Calculations on CuAuIn$_{4}$ intermetallic (P4/mmm) with r2SCAN meta-GGA yield a volumetric mass density of 8.970 g cm⁻³, an avg. NN distance r$_{NN}$ of 2.757 Å, a cell length a of 4.530 Å, a lattice parameter c of 6.493 Å and a ⟨d⟩ from the Cu site to its 8 NNs of 2.742 Å.

Calculations on Ni8Al3B (P422) with r2SCAN meta-GGA yield a volumetric mass density of 6.996 g cm⁻³, an avg. NN distance r$_{NN}$ of 2.204 Å, a cell length a of 5.238 Å, a lattice parameter c of 4.855 Å and a ⟨d⟩ from the Ni site to its 6 NNs of 2.363 Å.

Calculations on the barium magnesium phosphide BaMg$_{2}$P$_{2}$ (Fddd) with r2SCAN meta-GGA yield a volumetric mass density of 3.251 g cm⁻³, an avg. NN distance r$_{NN}$ of 2.678 Å, a cell length a of 8.382 Å, a unit cell dimension b of 10.78 Å, a lattice parameter c of 11.21 Å and a min. NN distance for Mg of 2.538 Å.

Calculations on the zirconium nitride Zr$_{2}$N (P$\bar{3}$m1) with r2SCAN meta-GGA yield a volumetric mass density of 6.627 g cm⁻³, an avg. NN distance r$_{NN}$ of 2.281 Å, a cell length a of 3.288 Å, a lattice parameter c of 5.259 Å and a ⟨d⟩ from the Zr site to its 3 NNs of 2.281 Å.

Calculations on SrMgNI (P63mc) with r2SCAN meta-GGA yield a volumetric mass density of 4.778 g cm⁻³, an avg. NN distance r$_{NN}$ of 2.611 Å, a cell length a of 3.755 Å, a lattice parameter c of 14.39 Å and a ⟨d⟩ from the Mg site to its 3 NNs of 2.348 Å.

Calculations on the cobalt tin silicide CoSnSi (F$\bar{4}$3m) with r2SCAN meta-GGA yield a volumetric mass density of 7.162 g cm⁻³, an avg. NN distance r$_{NN}$ of 2.493 Å, a cell length a of 5.757 Å and a ⟨d⟩ from the Sn site to its 4 NNs of 2.493 Å.

Calculations on Ge4 S1 Se1 Te2 (R3m) with r2SCAN meta-GGA yield a volumetric mass density of 5.427 g cm⁻³, an avg. NN distance r$_{NN}$ of 2.695 Å, a cell length a of 4.023 Å, a lattice parameter c of 43.01 Å and a ⟨d⟩ from the Ge site to its 6 NNs of 2.956 Å.

With r2SCAN meta-GGA, we obtain for Pd4Cu (I4/mmm) a volumetric mass density of 11.39 g cm⁻³, an avg. NN distance r$_{NN}$ of 2.664 Å, a cell length a of 2.745 Å, a lattice parameter c of 18.93 Å and a ⟨d⟩ from the Pd site to its 12 NNs of 2.741 Å.

Calculations on Sr2BiSbO6 (C2/m) with HSE06 hybrid DFT yield a volumetric mass density of 6.798 g cm⁻³, an avg. NN distance r$_{NN}$ of 2.126 Å, a cell length a of 10.14 Å, a unit cell dimension b of 5.912 Å, a lattice parameter c of 5.954 Å and a ∠(a, c) of the conventional cell of 124.5 °.

Calculations on CuGaAl intermetallic (I4mm) with r2SCAN meta-GGA yield a volumetric mass density of 6.154 g cm⁻³, an avg. NN distance r$_{NN}$ of 2.613 Å, a cell length a of 2.761 Å, a lattice parameter c of 11.34 Å and a min. NN distance for Cu of 2.581 Å.

Calculations on Ca$_{2}$Cu$_{2}$NAs (P$\bar{6}$m2) with r2SCAN meta-GGA yield a volumetric mass density of 4.882 g cm⁻³, an avg. NN distance r$_{NN}$ of 2.450 Å, a cell length a of 3.913 Å, a lattice parameter c of 7.598 Å and a ⟨d⟩ from the N site to its 3 NNs of 2.259 Å.

Calculations on the barium gold cadmium germanide BaAuCdGe$_{2}$ (I$\bar{4}$m2) with r2SCAN meta-GGA yield a volumetric mass density of 8.304 g cm⁻³, an avg. NN distance r$_{NN}$ of 2.829 Å, a cell length a of 4.617 Å, a lattice parameter c of 11.10 Å and a ⟨d⟩ from the Cd site to its 4 NNs of 2.749 Å.

With r2SCAN meta-GGA, we obtain for WV2C3 (Amm2) a volumetric mass density of 9.205 g cm⁻³, an avg. NN distance r$_{NN}$ of 2.136 Å, a cell length a of 2.733 Å, a unit cell dimension b of 2.861 Å, a lattice parameter c of 14.84 Å and a ⟨d⟩ from the V site to its 6 NNs of 2.132 Å.

Calculations on LaFBr$_{2}$ (P6$_{3}$/mmc) with HSE06+D3 yield a volumetric mass density of 4.821 g cm⁻³, an avg. NN distance r$_{NN}$ of 2.773 Å, a cell length a of 4.205 Å, a lattice parameter c of 14.29 Å and a ⟨d⟩ from the Br site to its 6 NNs of 3.118 Å.

Calculations on the calcium lithium aluminum sulfide CaLi$_{2}$AlS$_{4}$ (I$\bar{4}$2m) with r2SCAN meta-GGA yield a volumetric mass density of 2.214 g cm⁻³, an avg. NN distance r$_{NN}$ of 2.373 Å, a cell length a of 6.487 Å, a lattice parameter c of 7.457 Å and a ⟨d⟩ from the Li site to its 4 NNs of 2.424 Å.

With r2SCAN meta-GGA, we obtain for Cu2MgSiSeTe3 (Cm) a volumetric mass density of 5.074 g cm⁻³, an avg. NN distance r$_{NN}$ of 2.471 Å, a cell length a of 8.514 Å, a unit cell dimension b of 8.529 Å, a lattice parameter c of 7.134 Å and a ∠(a, c) of the conventional cell of 125.9 °.

Calculations on the barium copper arsenide BaCuAs (P$\bar{6}$m2) with r2SCAN meta-GGA yield a volumetric mass density of 6.101 g cm⁻³, an avg. NN distance r$_{NN}$ of 2.797 Å, a cell length a of 4.315 Å, a lattice parameter c of 4.656 Å and a ⟨d⟩ from the As site to its 3 NNs of 2.491 Å.

With r2SCAN+rVV10, we obtain for Sn$_{3}$S$_{5}$Se (R3) a volumetric mass density of 4.640 g cm⁻³, an avg. NN distance r$_{NN}$ of 2.583 Å, a cell length a of 6.387 Å, a lattice parameter c of 18.09 Å and a ⟨d⟩ from the Sn site to its 6 NNs of 2.595 Å.

Calculations on the strontium silver oxide SrAg$_{2}$O$_{2}$ (P$\bar{3}$m1) with r2SCAN meta-GGA yield a volumetric mass density of 7.030 g cm⁻³, an avg. NN distance r$_{NN}$ of 2.419 Å, a cell length a of 3.648 Å, a lattice parameter c of 6.873 Å and a ⟨d⟩ from the O site to its 7 NNs of 2.530 Å.

With r2SCAN+D3(BJ), we obtain for the hafnium tin sulfide HfSn$_{2}$S$_{6}$ (P$\bar{3}$1m) a volumetric mass density of 4.850 g cm⁻³, an avg. NN distance r$_{NN}$ of 2.566 Å, a cell length a of 6.343 Å, a lattice parameter c of 5.977 Å and a ⟨d⟩ from the Sn site to its 6 NNs of 2.565 Å.

Calculations on Mg$_{2}$Si$_{2}$PSbAs$_{2}$ (C2) with r2SCAN meta-GGA yield a volumetric mass density of 3.490 g cm⁻³, an avg. NN distance r$_{NN}$ of 2.395 Å, a cell length a of 12.19 Å, a unit cell dimension b of 5.976 Å, a lattice parameter c of 6.012 Å and a ∠(a, c) of the conventional cell of 117.7 °.

Calculations on Ag$_{2}$SeS (Cm) with r2SCAN meta-GGA yield a volumetric mass density of 6.550 g cm⁻³, an avg. NN distance r$_{NN}$ of 2.484 Å, a mean separation ⟨d⟩ between selenium and its 3 closest neighbors of 2.559 Å and a mean separation ⟨d⟩ between sulfur and its 3 closest neighbors of 2.461 Å.

Calculations on Cu$_{5}$Ag intermetallic (P$\bar{6}$m2) with r2SCAN meta-GGA yield a volumetric mass density of 9.364 g cm⁻³, an avg. NN distance r$_{NN}$ of 2.530 Å, a cell length a of 2.627 Å, a lattice parameter c of 12.62 Å and a ⟨d⟩ from the Cu site to its 12 NNs of 2.595 Å.

With r2SCAN meta-GGA, we obtain for BaLa$_{2}$Pt$_{3}$Sn$_{3}$ intermetallic (R32) a volumetric mass density of 9.447 g cm⁻³, an avg. NN distance r$_{NN}$ of 2.926 Å, a cell length a of 8.104 Å, a lattice parameter c of 12.58 Å, a mean separation ⟨d⟩ between barium and its 12 closest neighbors of 3.426 Å and a mean separation ⟨d⟩ between lanthanum and its 12 closest neighbors of 3.416 Å.

With r2SCAN meta-GGA, we obtain for Al$_{2}$NP (Pmm2) a volumetric mass density of 2.798 g cm⁻³, an avg. NN distance r$_{NN}$ of 2.040 Å, a cell length a of 3.447 Å, a unit cell dimension b of 10.89 Å, a lattice parameter c of 4.692 Å and a d$_{avg}$ (Al site to first-shell neighbours) of 2.082 Å.

With r2SCAN+rVV10, we obtain for AsSb$_{3}$Se$_{3}$Te$_{3}$ (Pm) a volumetric mass density of 5.995 g cm⁻³, an avg. NN distance r$_{NN}$ of 2.763 Å, a cell length a of 7.132 Å, a unit cell dimension b of 4.095 Å, a lattice parameter c of 10.27 Å and a ∠(a, c) of the conventional cell of 101.8 °.

Calculations on In2Ga2NP2As (Pmm2) with r2SCAN meta-GGA yield a volumetric mass density of 5.202 g cm⁻³, an avg. NN distance r$_{NN}$ of 2.270 Å, a cell length a of 3.854 Å, a unit cell dimension b of 7.869 Å, a lattice parameter c of 5.474 Å and a nearest-neighbor distance averaged over In atoms of 2.184 Å.

With r2SCAN meta-GGA, we obtain for CaBe5P4 (P-3m1) a volumetric mass density of 2.462 g cm⁻³, an avg. NN distance r$_{NN}$ of 2.293 Å, a cell length a of 3.627 Å, a lattice parameter c of 12.38 Å and a d$_{avg}$ (Be site to first-shell neighbours) of 2.289 Å.

With rev-vdW-DF2, we obtain for PN (P1) a volumetric mass density of 1.819 g cm⁻³, an avg. NN distance r$_{NN}$ of 1.692 Å, a cell length a of 3.303 Å, a unit cell dimension b of 3.306 Å and a ⟨d⟩ from the P site to its 3 NNs of 2.279 Å.

With r2SCAN meta-GGA, we obtain for Hf2ZrTa3Mn6 (Cmmm) a volumetric mass density of 12.27 g cm⁻³, an avg. NN distance r$_{NN}$ of 2.659 Å, a cell length a of 4.376 Å, a unit cell dimension b of 13.12 Å, a lattice parameter c of 6.226 Å and a mean separation ⟨d⟩ between hafnium and its 8 closest neighbors of 2.730 Å.

Calculations on Ba$_{2}$AsP$_{7}$ (P1) with DFT (PBEsol) yield a volumetric mass density of 3.708 g cm⁻³, an avg. NN distance r$_{NN}$ of 2.378 Å, a cell length a of 4.909 Å, a unit cell dimension b of 6.426 Å, a lattice parameter c of 8.085 Å and a ⟨d⟩ from the Ba site to its 6 NNs of 3.215 Å.

With r2SCAN meta-GGA, we obtain for Y$_{2}$O$_{2}$Te (I4/mmm) a volumetric mass density of 5.838 g cm⁻³, an avg. NN distance r$_{NN}$ of 2.481 Å, a cell length a of 3.925 Å, a lattice parameter c of 12.46 Å and a ⟨d⟩ from the Y site to its 4 NNs of 2.241 Å.